Computed values

* cubic Y2O3 (space group Ia-3), Hf on Y's site next to interstitial O, charge 0, spin 1/2, on the Y site with 6 O at a mean 2.28 Å, about C1 symmetry, nucleus: Y with 6 O at 2.25 to 2.30 Å, 4.15 Å from the atom with the most spin: HSE06 hybrid DFT (remark: this charge is never the stable one; the isotropic part lacks core polarization) isotropic hyperfine constant a of yttrium-89 -4.04 MHz, axial component b of the ⁸⁹Y hyperfine tensor (where A∥ = a + 2b) -1.52 MHz
* near-interface V_O in a HfO$_{2}$/SiO$_{2}$/Si(110) heterostructure, 1.2 Å into the amorphous SiO2 from interface 1, the upper (110) face of Si against SiO2, at a site bonded to 2 Si, Fermi level at the VBM of Si, against O2 molecules: HISS (remark: one site in one model; the defect moves or rebonds away from this site; not checked against measurements) formation energy (q = 0) 5.47 eV
* substitutional Pd at the Si site 5.0 Å below the Ni/Si-terminated NiSi(010) surface, crystal axes b, a, c in order of increasing length: rev-vdW-DF2 Pd height above the topmost atoms of the clean surface -4.88 Å, Pd displacement from the ideal lattice site 0.15 Å, r(Pd–nearest Si) 2.48 Å, r(Pd–nearest Ni) 2.49 Å, Bader effective charge of Pd -0.39 e, greatest distance moved by a host atom 0.34 Å
* amorphous phase of In-Ga-Zn-O with 2:1:2 cation stoichiometry, O atom (bonded to 1 In, 1 Ga and 2 Zn; 3.11 Å from the defect) at an O vacancy (charge +2; the missing O was bonded to 2 In and 1 Ga; nearest metals Ga at 2.0 Å, In at 2.2 Å, In at 2.5 Å, Ga at 3.3 Å and Zn at 3.6 Å): LAK on r2SCAN geometries (remark: such values missed their lab check; a learned potential made the glass; includes a lasting rearrangement of the glass) ¹⁷O quadrupole coupling constant (C_Q) 1.97 MHz
* unsupported 6-cation-layer ZrO$_{2}$ (001) slab cleaved from the antipolar Pbca phase, indexed on a 10.1 × 5.3 × 5.1 Å cell, bare, doped with 2 N for O and 1 O vacancy per 53 Å² cell, dopants in the outermost cation layer: one-shot HSE06 on r2SCAN+rVV10 orbitals and geometries (remark: the same calculation in r2SCAN+rVV10 missed its lab check; includes a lasting rearrangement of the host; the doped film is only metastable with the dopants in the middle; includes a rearrangement of a face with the dopants in the middle) dopant segregation energy with respect to the film centre (negative if favourable) -0.448 eV per N
* pristine ruthenium (0001) surface, one impact of a neutral 75 eV Ar atom, normal incidence, aimed 0.1 Å from the topmost Ru atom, impact parameters 0.10 Å to top-layer Ru and 1.48 Å to Ru lying 2.0 Å below the top, slab temperature 0 K, depth measured from the topmost host atom (negative above it): r2SCAN molecular dynamics (remark: one trajectory, not a mean) kinetic energy of the substrate at t = 0.7 fs 0.00 eV, kinetic energy of the substrate at t = 4.1 fs 0.00 eV, kinetic energy of the substrate at t = 7.5 fs 0.00 eV, kinetic energy of the substrate at t = 10.9 fs 0.00 eV, kinetic energy of the substrate at t = 14.5 fs 0.28 eV, kinetic energy of the substrate at t = 17.8 fs 13.77 eV
* PdSi (space group Pnma), MnP-type structure, axes b < a < c, in shear on (010) along [100], other stresses relaxed: r2SCAN meta-GGA Cauchy shear stress at 1.4% shear strain 1.14 GPa, Cauchy shear stress at 3.5% shear strain 2.81 GPa, Cauchy shear stress at 7% shear strain 5.31 GPa, Cauchy shear stress at 10.5% shear strain 7.25 GPa, Cauchy shear stress at 14% shear strain 8.47 GPa, Cauchy shear stress at 17.5% shear strain 8.95 GPa
* zincite (zinc(II) oxide), copper-gallium pair ($\mathrm{Cu_{Zn}}$–$\mathrm{Ga_{Zn}}$), charge +1, spin 1/2, about C1 symmetry, nucleus: Ga with 4 O at 1.84 to 1.87 Å, part of the defect, 3.37 Å from the atom with the most spin: HSE06 hybrid DFT (remark: rough, as it's sensitive to the k-mesh; the isotropic part lacks core polarization) isotropic hf interaction constant a of ⁶⁹Ga -0.91 MHz, axial hyperfine coupling constant b of ⁶⁹Ga (with A∥ = a + 2b) 0.44 MHz
* single Al adatom at an W-substituted B-type step of Al(111), with every second edge atom replaced by W: RPBE (remark: the same calculation in r2SCAN+rVV10 missed its lab check on metal adatoms; the added element's arrangement is assumed) atomic adsorption energy at the ascending step edge, relative to the free atom (negative if bound) -3.439 eV
* a C vacancy near the interface of Al2O3 on 4H-SiC(0001), 5.9 Å into the 4H-SiC from interface 2, the C face, (000-1), of 4H-SiC against Al2O3, at a site bonded to 4 Si: HSE06 hybrid DFT (remark: one site in one model; this method missed its lab check) effective correlation energy U for defect charge q = +1 0.10 eV, effective correlation energy U for defect charge q = 0 1.18 eV, effective correlation energy U for defect charge q = -1 -0.07 eV
* lanthanum- and silicon-doped Pca2_1 HfO$_{2}$ with the two dopants on 12.5% and 6.25% of the cation sites respectively and 3.12% of the O sites vacant for charge compensation, stress-free, Hf$_{26}$La$_{4}$Si$_{2}$O$_{62}$ SQS supercell, one configuration: r2SCAN+rVV10 (remark: not checked against measurements) B$_{VRH}$ 189 GPa, shear modulus (Voigt–Reuss–Hill average) 68 GPa
* rhodium metal (space group Fm$\bar{3}$m), (111) cleavage with V replacing Rh atoms at the fracture plane, Γ_V = 4.0 nm⁻² (1 per 4 primitive 2D cells), cell charge q = 0, cleaved between atomic planes spaced by 2.19 Å: r2SCAN meta-GGA (remark: r2SCAN probably overstates the clean faces' magnetism) largest local moment μ$_{max}$ for a cleavage gap opened by 0.45 Å without relaxation 1.10 Bohr magnetons, largest local moment μ$_{max}$ for a cleavage gap opened by 0.65 Å without relaxation 1.25 Bohr magnetons, largest local moment μ$_{max}$ for a cleavage gap opened by 0.9 Å without relaxation 1.36 Bohr magnetons, largest local moment μ$_{max}$ for a cleavage gap opened by 1.4 Å without relaxation 1.46 Bohr magnetons, largest local moment μ$_{max}$ for a cleavage gap opened by 2.2 Å without relaxation 1.52 Bohr magnetons, largest site magnetic moment with the two halves moved rigidly far apart 1.53 Bohr magnetons
* H$_{2}$(ads) → 2 H(ads) on Si-terminated tetragonal WSi$_{2}$(112), Cl precoverage 8.0 nm⁻², periodic surface cell of 1.24 square nanometres: rev-vdW-DF2 (remark: not checked against measurements; the surface itself rearranges; the layer rearranges into a lower form than its reference; the layer has a lower arrangement that the search missed; may include a further rebuilding of the surface; the products may have a lower form, or attract) reaction energy for separately adsorbed reactants and products 0.29 eV
* copper (space group Fm$\bar{3}$m), Fe_Cu at the unstable stacking fault along the 1/2[1$\bar{1}$0] slip path on (110): r2SCAN meta-GGA (remark: not checked against measurements) E$_{seg}$ at the site nearest the fault plane, negative for binding -0.023 eV
* wurtzite aluminum nitride (space group P6$_{3}$mc), iridium on the aluminum site, total spin moment of 1 μB in the +1 charge state and 2 μB in the 0 charge state: r2SCAN meta-GGA (remark: from an extrapolated curve; such barriers missed their lab check, and real ones can be far lower) classical thermal barrier for electron capture from the 1D configuration-coordinate model, starting charge state +1 2.08 eV, classical barrier for hole capture at charge state 0 (configuration-coordinate diagram) 0.58 eV
* monoclinic hafnia (space group P2$_{1}$/c), niobium-vacancy pair ($\mathrm{Nb_{Hf}}$–$\mathrm{Vac_{O}}$), charge -3, spin 1, on the O site with 3 Hf at a mean 2.08 Å, about C1 symmetry, nucleus: Hf with 7 O at 2.04 to 2.26 Å, 3.85 Å from the atom with the most spin: HSE06 hybrid DFT (remark: the ground state is unsure) Voronoi spin population of the atom 0.003 electrons, d-orbital spin population in the atom's PAW sphere 0.003 electrons
* copper dialuminide (space group I4/mcm), Sn randomly substituted for Al, 9% of Al sites, equivalent to 6.2 per 100 total lattice sites: GGA-PBEsol RMS atomic displacement from lattice sites 0.08 Å, largest principal strain against the perfect crystal at equal volume, in any cell, uncertain by up to 2 points 0.9 %
* aluminum antimonide (space group F$\bar{4}$3m), pure shear stress on the (111) plane in the [11$\bar{2}$] direction: r2SCAN meta-GGA change in volume when sheared to 42% strain -6.7 %, change in volume when sheared to 45.5% strain -7.9 %
* sinoite (disilicon dinitride oxide), aluminum-boron pair ($\mathrm{Al_{Si}}$–$\mathrm{B_{Si}}$), charge +1, spin 3/2, about C1 symmetry, nucleus: Si with 1 O at 1.60 Å and 3 N at 1.70 to 1.77 Å, 3.45 Å from the atom with the most spin: r2SCAN on HSE06 geometries Voronoi spin population of the atom -0.007 electrons
* pristine (111) facet of Ni, ordered monolayer of the phosphonic acid C6H7O3P (R-PO(OH)2 → RPO3* + H2, R = phenyl), 4.81 × 10¹⁴ molecules/cm², 2 per cell: optB88-vdW on rev-vdW-DF2 geometries (remark: this kind of calculation missed its lab check; such changes were mostly too negative; noisy by about 0.05 eV) change in work function after coating (Δφ) -1.30 eV
* N-decorated O vacancy near the interface of amorphous HfO$_{2}$ on amorphous InGaZn$_{4}$O$_{7}$, 1.0 Å into the a-HfO$_{2}$ from interface 1: HSE06 hybrid DFT (remark: one site in one model; a metastable level; a nearby site is lower; a lower state of another sort isn't counted; includes a wider rearrangement of the stack; this method missed its lab check) defect level (+4/+3) above E$_{V}$ of a-InGaZn$_{4}$O$_{7}$ 1.40 eV
* 3C-silicon carbide (space group F$\bar{4}$3m), carbon-hydrogen pair ($\mathrm{C_{Si}}$–$\mathrm{H_{i}}$), 3C polytype, charge 0, C3v symmetry, local vibrational mode: the 2nd highest of 5, a bend or wag of H across its bond to C, 2-fold degenerate: PBEsol at r2SCAN's lattice (remark: may lie within the host's longitudinal optical band) ω$_{harm}$ 964 cm-1
* amorphous In-Zn oxide (In:Zn = 2:1), In atom (bonded to 6 O; 3.71 Å from the defect) at interstitial H (charge +1; as a hydroxyl; nearest metals Zn at 2.4 Å, In at 2.8 Å, In at 2.8 Å, In at 2.9 Å and In at 3.2 Å): HSE06 on r2SCAN geometries (remark: such values missed their lab check, which had only other elements; a learned potential made the glass) C_Q (e²qQ/h) of ¹¹⁵In 211 MHz
* InF3(01-12), ligand transfer F* + SiCl4 → Cl* + SiFCl3, which hands Cl to a top In atom (originally bonded to 6 F; already with 2 Cl in place of as many F), 1.17 nm² cell: transition-state theory on HSE06-D3(BJ)//r2SCAN+rVV10 (remark: r2SCAN+rVV10 missed its lab check on barriers; a higher saddle may lie on the way; the saddle covers only a later part of the step) base-10 logarithm of the forward rate per unoccupied site in s⁻¹, from the gas at 1 Torr, 150 °C -10.9, base-10 logarithm of the forward rate per unoccupied site in s⁻¹, from the gas at 1 Torr, 250 °C -8.6, base-10 logarithm of the forward rate per unoccupied site in s⁻¹, from the gas at 1 Torr, 350 °C -7.0, log10 of the rate constant (s⁻¹) from the adsorbed state at 150 °C -4.7, log10 of the rate constant (s⁻¹) from the adsorbed state at 250 °C -1.3, log10 of the rate constant (s⁻¹) from the adsorbed state at 350 °C 0.9